DFT results

formula & symmetry & functional & mixing enthalpy with respect to Cmcm CaLu$_2$O$_4$ and Cmcm CaY$_2$O$_4$ [meV atom⁻¹] \\
\hline
CaYLuO$_4$ & No. 36 & r2SCAN & 0.889 \\